DFT results

Within LDA, O3-NaTiO2 in No. 166 is found to have a D(E) averaged from about 0.4 eV below to about 0.4 eV above EF of 0.499 states/eV per atom. Within HSE06, LaAuAl in Imm2 is found to have a D(E) averaged from about 0.4 eV below to about 0.4 eV above EF of 0.461 states/eV per atom. Within WC, TaWPd6 in Cmmm is found to have a D(E) averaged from about 0.4 eV below to about 0.4 eV above EF of 0.513 states/eV per atom. Within r2SCAN+SOC, TiZr3Pd2 in P4mm is found to have a D(E) averaged from about 0.4 eV below to about 0.4 eV above EF of 0.722 states/eV per atom.